Computed values

| compound | symmetry | case | theory | bulk resistivity at room temperature [micro-ohm cm] |
|---|---|---|---|---|
| AlPd7 | Fm-3m, #225 | lattice fixed to that of Ag7Al | PBEsol | 34.6 |